DFT results

Within RPBE//r2SCAN+rVV10, the reaction Ni* + 2 Cl* + CO(g) → NiCl2(CO)(g) at the added Ni atom (originally bonded to 4 Cl) on (10-14) NiCl2 with one additional NiCl2 unit (A = 1.44 nm² per surface cell) (remark: not checked against measurements; another spin state is close in energy; its electronic state is in doubt) is found to have an energy change of the overall reaction per etched atom of -0.43 eV.

the symmetric (112)[1-10] tilt GB in CuAl2 (θ phase) decorated with B interstitials (boundary loaded with 1.21 solute atoms per nm²) was studied in r2SCAN + Landauer transport (remark: this method missed its lab check on pure metals' clean boundaries; may include another fault beside the boundary; a lower structure may exist; the solute hardly binds there; the solute's site lies off the boundary plane; may not be converged), where its solute-induced increase in specific grain boundary resistance equals 0.157 fΩ m², its ASR (area-specific resistance) equals 0.745 fΩ m², its mean probability of electron backscattering at the interface equals 42.6 % and its Landauer conductance per unit area equals 0.5712 ×10¹⁵ S/m².

Within transition-state theory on r2SCAN+rVV10, the reaction Hf(NMe2)4 → C8H23HfN4* + H* (by C-H scission; Hf(NMe2)4 = tetrakis(dimethylamido)hafnium) at a full inhibitor layer of aniline (bound by aniline → C6H6N* + H*; 4.5 per nm²), less one molecule per cell, on bare C54-phase TiSi2(001) (in-plane cell area 1.57 nm², pressure of the gas 10 Pa) (remark: not checked against measurements; other bonds change too; the inhibitors move aside, over an unknown barrier; the slab has a lower form; with estimated vibrations) is found to have a lg(A/s⁻¹) for the forward reaction of the adsorbed reactant, T = 250 °C of 8.1 and a base-10 logarithm of the unimolecular rate constant from the adsorbed state in s⁻¹ at 250 °C of -11.5.

Within r2SCAN on r2SCAN+rVV10 geometries, a surface O atom (bonded to 2 Hf; 0.2 Å below the surface's top heavy atom; one of 4 alike) of fluorinated monoclinic HfO2(001), with 7.6 bridging F per nm² (remark: one of several forms of this termination; the surface is metastable, as it has a lower form) is found to have a net Bader charge of the oxygen atom in the ground state of -1.17 e and a QTAIM charge of O in the presence of the core hole, including the hole's charge of -0.70 e.

the step from cyclo[C(CHCH)CHCHCHCHCH]* and O* (initial state) to cyclo[C(CHC)CHCHCHCHCH]* and OH* (final state) on the Ru(10-11) facet was studied in r2SCAN+rVV10//rev-vdW-DF2 (remark: not checked against measurements), where its surface reaction energy ΔE, each adsorbate in its own cell equals 0.09 eV.

indium-doped AlN, hexagonal BN-like polymorph with planarity enforced, 8.33% cation-site doping (on a wurtzite-phase (0001) template at -3% epitaxial strain, single quasirandom Al44In4N48 supercell) was studied in r2SCAN+rVV10, where its average effective coordination number of Al equals 3.2, its mean bond distance of Al to its bonded neighbours equals 1.768 angstrom, its average effective coordination number of In equals 3.1, its mean bond distance of In to its bonded neighbours equals 1.973 angstrom, its average effective coordination number of N equals 3.2 and its mean bond distance of N to its bonded neighbours equals 1.777 angstrom.

The etch step *MoOCl + *Cl → MoOCl2(g) (the Mo is an adatom, and takes Cl from the terrace) on Cl-covered Mo(110) (3.6 Cl atoms per nm² on the terrace) (A = 1.12 nm² per surface cell) was studied in r2SCAN+rVV10 (remark: not checked against measurements; the open-shell product is less sure), where its ΔE_rxn including desorption of the products equals 5.84 eV and its desorption energy of the gaseous product relative to its most stable adsorbed state found equals 5.43 eV.

RbHg2 in Imma (r2SCAN structure, axes a < b < c) was studied in LAK, where its ballistic-limit conductance per cross-sectional area, current crossing the (001) plane equals 0.304 ×10¹⁵ S/m², its ballistic-limit conductance per cross-sectional area, current crossing the (100) plane equals 0.364 ×10¹⁵ S/m², its ballistic-limit conductance per cross-sectional area, current crossing the (010) plane equals 0.366 ×10¹⁵ S/m², its ballistic-limit conductance per cross-sectional area, current crossing the (110) plane equals 0.366 ×10¹⁵ S/m², its ballistic-limit conductance per cross-sectional area, current crossing the (101) plane equals 0.336 ×10¹⁵ S/m² and its ballistic-limit conductance per cross-sectional area, current crossing the (011) plane equals 0.331 ×10¹⁵ S/m².

Cu(i) in quartz (SiO2) in #154 (spin magnetic moments of 1 and 0 μB in charge states +2 and +1, respectively, metastable in charge state +1) was studied in HSE06, where its total mass-weighted distortion ΔQ (+2/+1) equals 3.96 amu^½ Å and its maximum ionic displacement between the +2 and +1 charge states equals 0.40 angstrom.

Within scalar-relativistic ωB97M-V, an isolated pair of neutral Sr atoms (lowest electronic state found, relative to the separate atoms) (remark: not checked against measurements) is found to have an energy relative to the separated atoms at R = 2.2 Å of 5.592 eV, an energy relative to the separated atoms at R = 2.4 Å of 3.921 eV, an energy relative to the separated atoms at R = 2.6 Å of 3.046 eV, an energy relative to the separated atoms at R = 2.8 Å of 2.370 eV, an energy relative to the separated atoms at R = 3 Å of 1.839 eV and an energy relative to the separated atoms at R = 3.25 Å of 1.066 eV.

Within PBE0-D3(BJ), the gas-phase reaction SiF3(OSiH3) → SiF3 + OSiH3 is found to have a R(Si-O_LG) in the reactant, LG = leaving group of 1.584 angstrom, a cumulative Wiberg-Mayer bond order of the leaving ligand to the remaining fragment of 0.83, a relaxed force constant of the cleaved bond, before cleavage of 582 N/m, an atoms-in-molecules (AIM) charge on the leaving ligand in the reactant of -0.80 e and an unrelaxed electronic dissociation energy of 588 kJ/mol.

Within r2SCAN, polar orthorhombic (Pca21) ZrO2 with Y on 9.38% of the cation sites and V on 9.38% of the cation sites (stress-free, one quasi-random Zr26Y3V3O64 cell, single domain, axis 1 the long one and 3 along the polarization as counted from fluorite) (remark: not checked against measurements; the polar phase is strongly distorted) is found to have a piezoelectric coefficient e31 of -2.70 C m⁻², a piezoelectric coefficient e32 of -2.47 C m⁻², a piezoelectric coefficient e15 of -0.80 C m⁻² and a piezoelectric coefficient e24 of 0.83 C m⁻².

Within ωB97M-V//ωB97X-D3(BJ), gaseous NbBr⁻ (anion of: niobium monobromide) (remark: a ground state's spin is unsure) is found to have a ground state multiplicity M of 6.

The band of the antisymmetric Ga-F stretch of F bonded to two Ga (mixed with the skeletal bend at Ga bonded to two F and three O; 4 modes per cell) on fluorinated β-Ga2O3(010), with 2.9 terminal F and 8.7 bridging F per nm² (A_cell = 1.4 nm²) was studied in PBEsol (remark: such values missed their lab check in r2SCAN+rVV10), where its harmonic vibrational frequency (intensity-weighted average) equals 529 cm-1.

Within LAK on r2SCAN geometries, an In atom (bonded to 5 O and 1 H; to 6 O without the defect; 1.90 Å from the defect) at an O vacancy holding one H (charge +1; as H on metal; the missing O was bonded to 3 In and 1 Zn; nearest metals In at 2.1 Å, In at 2.3 Å, Zn at 2.4 Å, In at 2.7 Å and Zn at 3.1 Å) in a-In–Ga–Zn–O with cation ratio In:Ga:Zn = 4:2:3 (remark: such values missed their lab check, which had only other elements; a learned potential made the glass) is found to have an indium-115 quadrupolar coupling C_Q of -113 MHz.

Within r2SCAN, an H atom (of a hydroxyl; nearest O at 0.989 and 1.68 Å; its O has Ga at 1.91 Å (which has 4 O), In at 2.08 Å (5 O)) at interstitial H (charge +1; as a hydroxyl; nearest metals Ga at 2.4 Å, Ga at 2.5 Å, In at 2.7 Å, Ga at 2.8 Å and In at 3.5 Å) in amorphous InGaZnO4 of low density (5.53 g/cm³) (remark: such values missed their lab check, which had only other elements; a learned potential made the glass) is found to have a ²H QCC (C_Q) of 0.215 MHz and a quadrupolar asymmetry of 0.11.

Within RPBE//rev-vdW-DF2, Ti(CH3)I3 adspecies on the Al termination of Al3Ti(110) (remark: the same calculation in rev-vdW-DF2 missed its lab check) is found to have a formation energy (reference phases: Ti(s), CH4(g), HI(g), H2(g)) of -3.49 eV.

SiHOCH3 adsorbed on Si-terminated ZrSi2(021) (axes c < a < b) was studied in r2SCAN+rVV10//rev-vdW-DF2 (remark: the same calculation in rev-vdW-DF2 missed its lab check), where its reaction energy of formation from gaseous CH4, H2O, SiH4 and H2 equals -0.47 eV.

Within r2SCAN+rVV10, a surface Si atom (bonded to 2 Co and Si, and to F and C of the adsorbate; 0.6 Å above the adsorbate-free surface's top heavy atom) beside reacted CF2 (split into CF (on Co and Si) and F (on Si)) on clean Si-Co-Si trilayer-terminated CoSi2(111) (adsorption density 0.91 nm⁻²) (remark: other products may be lower) is found to have a Si-Co bond length (min) of 2.13 angstrom, a largest bonded Si–Co distance of 2.49 angstrom, a bonded Si–Si distance of 2.61 angstrom, a distance from surface Si to the bonded F atom of the adsorbate of 1.59 angstrom and a distance from surface Si to the bonded C atom of the adsorbate of 1.83 angstrom.

gaseous Mo(NH2)3⁺ (triplet, cation of: triamidomolybdenum) was studied in ωB97X-D3(BJ), where its Hirshfeld partial charge on molybdenum equals 0.92 e, its lowest Hirshfeld charge on a single amido ligand equals 0.00 e, its max q_Hirshfeld(NH2 ligand) equals 0.04 e, its Hirshfeld ρ_s(Mo) equals 1.87, its lowest Hirshfeld group spin population among the amido ligands equals 0.04 and its max Hirshfeld ρ_spin (one NH2 ligand) equals 0.06.

The reaction Mo(CO)6 → Mo(CO)5* + CO* at a full inhibitor layer of octylphosphonic acid (bound by OctPO3H2 → PC8H18O3* + ½ H2; 5.4 per nm²), less one molecule per cell, on bare W(110) surface (in-plane cell area 1.48 nm², pressure of the gas 10 Pa) was studied in transition-state theory on r2SCAN+rVV10 (remark: not checked against measurements; from a constrained structure, not a true saddle; the final products' energy is unknown; the inhibitors move aside, over an unknown barrier; the reference layer relaxed to a lower form; the top may be a constrained point on the way into the layer; with estimated vibrations), where its log10(r_net / s⁻¹) per site at 150 °C, competing reactions neglected equals -44.4, its log10(r_net / s⁻¹) per site at 250 °C, competing reactions neglected equals -36.1 and its log10(r_net / s⁻¹) per site at 350 °C, competing reactions neglected equals -30.3.

Within r2SCAN, the F(i)-S(N) associate in GaN (charge 0, atom: S with 4 Ga at 2.17 to 2.33 Å and 1 F at 2.34 Å, part of the defect) is found to have a net Bader charge on S in the ground state of -0.97 e.

Within r2SCAN, H_i in a-Ga-Zn-O (Ga:Zn = 5:1) (OH species in charge state +1, O–Ga bond length 1.90 Å, O–Zn bond length 1.97 Å, nonbonded H···O 1.47 Å to the next O) (remark: a learned potential made the glass; this method's wavenumbers just missed their lab check) is found to have a harmonic O–H bond-stretching wavenumber of 2449 cm-1, an oxygen–hydrogen bond length of 1.033 angstrom and a Q_B(H) of 0.64 e.

Within r2SCAN+rVV10//rev-vdW-DF2, CH3O adsorbed on Si-terminated t-MoSi2(112) (remark: the same calculation in rev-vdW-DF2 missed its lab check) is found to have a ΔE_f (vs. CH4(g), H2O(g), H2(g)) of -0.34 eV.